{"formula": "a-InGaZnO4 at a low density of 4.75 g/cm³", "case": "O atom (bonded to 2 In, 1 Ga and 1 Zn; 3.05 Å from the defect) at an O vacancy holding one H (charge -1; as H on metal; the missing O was bonded to 2 In and 1 Ga; nearest metals Ga at 1.7 Å, In at 2.6 Å, Ga at 3.2 Å, Zn at 3.3 Å and In at 3.5 Å)", "xc": "HSE06 on r2SCAN geometries", "remark": "such values missed their lab check; a learned potential made the glass; it may ionize in a larger cell; metals trap two of the electrons, and in HSE06 such forms are almost never as stable as charge +1", "C_Q(¹⁷O) [MHz]": -2.02}